Computed values

ordered Na0.5Li2.5Sn2 [R3m, no. 160] by r2SCAN → mean Bader charge (Na) 0.77 e, mean Bader charge (Li) 0.86 e, mean Bader charge (Sn) -1.27 e
PtAg4Au [C2/m, no. 12] by r2SCAN → states at the Fermi level 0.26 per eV per atom
YMg2Rh3 [P-3m1] by r2SCAN → states at the Fermi level 0.48 per eV per atom
LaPt4Bi [F-43m, no. 216] by r2SCAN → volume 19.6 Å³/atom
BaPtBr4 [I-4m2, no. 119] by r2SCAN+rVV10 → distance to the next valence band 0.00 eV
SnNb2O6 [R3, no. 146] by r2SCAN shifted to the HSE06 gap → onset of direct absorption at 1 per μm 3.27 eV, theoretical onset above band gap 0.04 eV, onset of direct absorption at 10 per μm 4.07 eV, direct absorption at 589 nm 0.00 per μm, efficiency of an ideal solar cell 0.5 μm thick by direct absorption 1.5 %
NpPu4O10 [I4/m, no. 87] by r2SCAN → electron density of states mass 5.9 m_e, effective density of conduction states at 300 K 3.6e+20 per cm³, distance to the next conduction band of its spin 0.00 eV, distance to the conduction bottom of the other spin 0.99 eV, hole density of states mass 15 m_e, effective density of valence states at 300 K 1.5e+21 per cm³
ScRuSi [P-62m] by r2SCAN → unscreened plasma energy of free electrons 2.48 eV, least unscreened plasma energy over polarisations 1.00 eV, lowest plasmon 19.53 eV, sunlight absorbed by an opaque piece 46 %, daylight through a 10 nm film 24 %, width of hyperbolic range 0.17 eV